the reaction Ru(MeCp)2* + O* → Ru(cyclo[C(CH2)CHCHCHCH])(MeCp)* + OH* on Ru(0001)
functional: harmonic transition-state theory on RPBE//rev-vdW-DF2
base-10 logarithm of the per-site forward rate constant in s⁻¹ at 200 °C and unit coverages: -3.5
base-10 logarithm of the per-site forward rate constant in s⁻¹ at 300 °C and unit coverages: -0.6
base-10 logarithm of the per-site forward rate constant in s⁻¹ at 400 °C and unit coverages: 1.4
log10 of the reverse rate coefficient in s⁻¹ per surface site at 300 °C, for unit coverages of the reacting species: -3.3

reaction SiI* → I* + Si* on Si-terminated C49-TiSi2(021) (axes a < c < b)
functional: harmonic transition-state theory on r2SCAN+rVV10//rev-vdW-DF2
remark: the same calculation in rev-vdW-DF2 missed its lab check on barriers; the barrier may be too low, as DFT didn't follow the whole path
log10 kf(200 °C) in s⁻¹: 7.4
log10 kf(300 °C) in s⁻¹: 8.2
log10 kf(400 °C) in s⁻¹: 8.9
log10 of the reverse rate coefficient in s⁻¹ per surface site at 300 °C, for unit coverages of the reacting species: 5.0

the reaction Mo((CH3)3CN)2Cl2* + Al* → Mo((CH3)3CN)2Cl* + AlCl* on Mo(110)
functional: harmonic transition-state theory on rev-vdW-DF2
remark: this method missed its lab check on barriers; the barrier may be far too high, as the path may not begin at the reactant's lowest pose; an earlier saddle may be higher
base-10 logarithm of the per-site forward rate constant in s⁻¹ at 200 °C and unit coverages: 7.2
base-10 logarithm of the per-site forward rate constant in s⁻¹ at 300 °C and unit coverages: 8.2
base-10 logarithm of the per-site forward rate constant in s⁻¹ at 400 °C and unit coverages: 8.8
log10 of the reverse rate coefficient in s⁻¹ per surface site at 300 °C, for unit coverages of the reacting species: 8.8

reaction Rh(hfac)(CO)2* + O* → Rh(CF3C(O)CC(CF3)O)(CO)2* + OH* on Rh(211), hfac: hexafluoroacetylacetonate
functional: harmonic transition-state theory on rev-vdW-DF2
remark: this method missed its lab check on barriers
base-10 logarithm of the per-site forward rate constant in s⁻¹ at 200 °C and unit coverages: -8.3
base-10 logarithm of the per-site forward rate constant in s⁻¹ at 300 °C and unit coverages: -4.9
base-10 logarithm of the per-site forward rate constant in s⁻¹ at 400 °C and unit coverages: -2.5
log10 of the reverse rate coefficient in s⁻¹ per surface site at 300 °C, for unit coverages of the reacting species: -7.2